Calculated properties

Lu on the Hf site next to Ti on the Hf site in monoclinic HfO2 (P2_1/c) (charge-state-specific ground-state geometry) was studied in HSE06 hybrid DFT (remark: the supercell may bias an open shell's anisotropy; not checked against measurements), where its biaxial strain coefficient of the formation energy ((001) plane, tensile strain positive) in charge state +1, Fermi energy at the valence-band maximum equals -39 meV/% and its strain derivative of the defect formation energy under uniaxial tension along [100], charge state +1, Fermi level at the VBM equals -19 meV/%.
Within HSEsol, Hf on Al's site next to Mg on Al's site in theta-Al2O3 (C2/m) (in its lowest form at each charge) (remark: the supercell may bias an open shell's anisotropy; not checked against measurements) is found to have a biaxial strain coefficient of the formation energy ((001) plane, tensile strain positive) in charge state -1, Fermi energy at the valence-band maximum of -391 meV/% and a strain derivative of the defect formation energy under uniaxial tension along [100], charge state -1, Fermi level at the VBM of -94 meV/%.